Simulation summary

r2SCAN+D3(BJ)-ATM run on ZnGa2SeS3 (Cm) finished: one-third of the trace of the high-frequency dielectric tensor = 5.834, zero-frequency electronic refractive index (directional average) = 2.415
DFT (PBEsol) run on Tl4SbAsBi2 (I-4) finished: E_form = 0.21 eV/atom
OFR2 run on KSeO2F (P21/m), -0.8% uniaxial strain along [100] finished: strain-induced change in total energy = 0.198 meV atom⁻¹, σ (uniaxial, tension positive) = -0.368 GPa
r2SCAN meta-GGA run on B35 FeGe, (10-10)-plane biaxial strain: +1.5% finished: lowest optical phonon frequency at Γ (imaginary shown as negative) = 111.4 1/cm
WC run on CaMgAgAuZn (C2221) finished: volume per atom = 20.5 Å³/atom
DFT (PBEsol) run on Cd2MgSe2Te (P3m1) finished: lowest optical phonon frequency at Γ (imaginary shown as negative) = 30.65 1/cm, orientation-averaged phonon thermal conductivity at 300 K = 5.231 W m⁻¹ K⁻¹, κph(300 K) perpendicular to the c axis = 5.584 W m⁻¹ K⁻¹, κL along the c axis at 300 K = 4.525 W m⁻¹ K⁻¹, Tr(κL)/3 at 300 K with zero isotopic mass variance = 5.346 W m⁻¹ K⁻¹
r2SCAN meta-GGA run on Hf3VC4 (Pmmm) finished: ρ_calc = 11.32 g/cm³, mean nearest-neighbour (NN) spacing = 2.232 Å, unit-cell edge length a = 3.202 Å, b lattice parameter = 4.538 Å, unit-cell parameter c = 6.404 Å, ⟨dNN⟩ (V site, 6-fold coordination) = 2.223 Å
SCAN+rVV10 run on PtCu2Al (Pmm2) finished: mean density of states in a window of roughly ±0.2 eV centred on EF = 0.307 states/eV per atom, Fermi-surface average of vF = 7.534 10⁵ m/s